* clean Ru(0001), surface Ru atom (bonded to 9 Ru, and to Mo of the adsorbate; level with the adsorbate-free surface's top heavy atom; one of 2 alike) beside intact adsorbed Mo(C6H6)2, surface coverage 0.99 nm⁻²: PBEsol ΔSCF on r2SCAN+rVV10 geometries (remark: its lab check passed, but had no case like this; partly dissociated, with a bond stretched by over 18%; at best metastable, as a reacted form is lower) core-level Ru 3d5/2 binding energy (from the Fermi level, calibrated to one measured line) 279.70 eV, core-level Ru 3d5/2 binding-energy shift (relative to the substrate's own line) -0.30 eV
* clean (110) surface of RuAl, surface Ru atom (bonded to 6 Al and 4 Ru, and to Cl of the adsorbate; level with the adsorbate-free surface's top heavy atom) beside intact adsorbed WOCl4, surface coverage 1.00 nm⁻²: PBEsol ΔSCF on r2SCAN+rVV10 geometries (remark: its lab check passed, but had no case like this; its calibration, in a metal, may not carry over; at best metastable, as a reacted form is lower) core-level Ru 3d5/2 binding energy (from the Fermi level, calibrated to one measured line) 278.60 eV